Computed values

When neutral interstitial Zn in Cd₂Sn₃ZnO₆ (Cm, #8) (24-atom cell, chemical potentials of the pure elements) is calculated with rVV10, the energy of formation is 0.94 eV.
We ran DFT-PBEsol on a (110)-oriented surface of MoCo₂Al (Fm-3m, #225) (slab thickness = 8.2 Å) and found that its work function is 4.77 eV.
When neutral interstitial Hf in Hf₆Ir₅Rh (P-1, #2) (24-atom cell, chemical potentials of the pure elements) is calculated with rev-vdW-DF2 (remark: doubtful: it includes the strain energy of another functional's geometry), the energy of formation is 5.23 eV.
We ran DFT-PBEsol on NdAlGe2 (P-3m1) and found that its N(E) within ~0.4 eV of EF is 1.619 states/eV per atom, its DOS spin polarization near EF is 83.79 % and its maximum site-projected spin moment is 3.318 μB.
We ran DFT-HSE06 on a (10-11) film of Ba₂Sr₇ (~10 Å thick ({811} of the parent cubic lattice), outermost Sr replaced by Ca) and found that its calculated Eg is 0.00 eV.
We ran AM05 on a neutral Cu-on-Sn antisite defect in Cu₇Sn (Fm-3m, #225) (32-atom supercell) and found that its N(E) within ~0.4 eV of EF is 0.286 states/eV per atom.
When plutonium dodecaboride (Fm-3m, #225) is calculated with DFT (LDA), the N(E) within ~0.4 eV of EF is 0.290 states/eV per atom, the DOS spin polarization near EF is 31.21 % and the maximum site-projected spin moment is 4.177 μB.
When the neutral Ga vacancy (next to 2 Ga) in Sr₃PdGa₃ (P-1, #2) (28-atom cell, chemical potentials of the pure elements) is calculated with DFT-PBEsol, the energy of formation is 1.05 eV.
We ran DFT-HSE06 on Cu-site Ga in L12 AuCu₃ (Pm-3m, #221) (on 1 of 24 sublattice sites) (remark: doubtful) and found that its N(E) within ~0.4 eV of EF is 0.236 states/eV per atom.
When Si-site Rh in chalcopyrite zinc silicon diphosphide (I-42d, #122) (on 1 of 8 sublattice sites) is calculated with DFT-PBEsol (remark: doubtful: the moment doesn't fit the electron count, so bands are partly filled on this k-mesh), the calculated largest energy gap near the Fermi level is 0.306 eV and the calculated highest occupied to lowest unoccupied eigenvalue gap is 0.000 eV. In experiments on undoped ZnSiP2 (chalcopyrite, I-42d), the band gap is 2.1 eV.
We ran LDA (VWN) on D03 Fe3Ga (Fm-3m) and found that its N(E) within ~0.4 eV of EF is 1.082 states/eV per atom, its DOS spin polarization near EF is -15.67 % and its maximum site-projected spin moment is 2.347 μB. In the lab, Fe3Ga (Fm-3m) shows an ordered moment of 1.5 μB (for Fe, 298 K, site A).
We ran DFT-r2SCAN on Y-site Ca in YAlO₂S (P4mm, #99) (25% Ca-doped) and found that its lattice parameter a is 3.644 Å, its lattice parameter c is 5.555 Å, its ⟨dNN⟩ (dopant site, 4-fold coordination) is 2.319 Å and its change in average atomic volume is 1.112 %.
We ran DFT-PBEsol on the (0001) surface of Ti6Ta2Mo (P-3) (8.4 Å film) and found that its extent of the slab's atomic coordinates along the surface normal is 7.179 Å.
We ran WC on a (110) film of PtHg (~8 Å thick) and found that its N(E) within ~0.2 eV of EF is 0.346 states/eV per atom.
We ran DFT-HSE06 on a (100)-oriented surface of SrBe₂PAs (I4mm, #107) (slab thickness = 5.6 Å) (remark: doubtful: the cells may differ in a second way, such as a distortion that only some of them made, so their differences needn't come from the stated change) and found that its calculated lowest direct band-gap energy E_dir is 0.337 eV.
We ran r2SCAN+rVV10 on Zn-site Ni (4-fold site) in Sr₂Zn₃InAl₄ (C222, #21) (on 1 of 9 sublattice sites) (remark: doubtful: it includes the strain energy of another functional's geometry) and found that its substitutional energy is 0.08 eV.
When Te-site Sb (site 3 of 7) in CdHg₄Zn₂Te₇ (Imm2, #44) (on 1 of 14 sublattice sites) is calculated with DFT-PBEsol, the substitutional energy is 1.10 eV.
When a (11-20)-oriented surface of Au₂SbTe (R-3m, #166) (slab thickness = 8.1 Å) is calculated with DFT-PBEsol (remark: doubtful), the N(E) within ~0.2 eV of EF is 0.539 states/eV per atom.
When Rb4GaI5 (I4) is calculated with DFT (LDA) (remark: doubtful: it includes the strain energy of another functional's geometry), the heat of formation is -1.63 eV per atom.
We ran PET-MAD-S 1.6 (machine-learned potential) on RbNbCl₆ (R-3m, #166) and found that its heat of formation is -1.75 eV per atom.
When Ag25Ge2 (I4/mmm) (middle pair) is calculated with DFT-r2SCAN (remark: doubtful), the N(E) within ~0.4 eV of EF is 0.249 states/eV per atom and the E(pair) − E(isolated defects) is 0.148 eV.
When Ti substituting for Ca in CaCu4In (F-43m) (1 in 4) is calculated with r2SCAN+SOC, the substitutional energy is 0.39 eV.
When ordered As₂Te₀.₅S₂.₅ (Cm, #8) is calculated with MGGAC, the harmonic average of the effective mass of holes over crystal directions is 0.511 mₑ.
When a (10-11)-oriented surface of yttrium orthoscandate (R-3, #148) (slab thickness = 13.6 Å) is calculated with DFT-HSE06, the mean nearest-neighbour distance is 2.068 Å, the extent of the slab's atomic coordinates along the surface normal is 12.97 Å and the shortest interatomic distance is 1.928 Å.